First-principles data

W2TiVO8 (space group Pmmm) by DFT (PBE) (remark: doubtful) → average volume per atom 10.9 Å^3/atom
tetragonal YOCl (space group P4/nmm), +3.38% shear strain between [001] and [100] by DFT (PBE) → strain energy Es 1.415 meV/atom, tangential stress 0.778 GPa
NaAg2PS4 (space group I-42m) by DFT (PBE) → calculated direct gap Eg,dir 2.152 eV
ordered Sn0.5Ge0.5STe0.25Se0.75, nanosheet, +1.6% biaxial strain in its plane by HSE03 → work function Φ 5.78 eV